Calculated properties

In experiments on bulk Ni3Sn4 (C2/m), the band gap is 0 eV (metallic, no gap). Calculations on the (001) surface of Ni<sub>3</sub>Sn<sub>4</sub> (C2/m) (10.0 Å thin film) with PBE yield a computed band gap of 0.00 eV.